Computed values

[PBEsol] Ti2Co3Ni2Al3 [P4mm, no. 99], +4.5% uniaxial strain along [100]: lattice constant c = 14.57 Å, mass per unit volume = 6.465 g/cc, nearest-neighbor distance averaged over all atoms = 2.490 Å, shortest Ni nearest-neighbour distance = 2.481 Å, longest Ni–neighbour distance in the first coordination sphere = 2.962 Å, mean strain normal to the load axis = -1.714 %
[HSE06] CsSnH [P21/m, no. 11]: theoretical smallest direct gap = 1.298 eV